Computed values

Calculations on the dissociation of adsorbed CH$_{3}$C(O)$_{2}$CHC(CH$_{3}$)O into adsorbed acetylacetonate and adsorbed O on Ru(10$\bar{1}$1) (acac: acetylacetonate) with optB88-vdW//rev-vdW-DF2 (remark: not checked against measurements) yield a reaction energy (each species adsorbed separately) of -0.92 eV.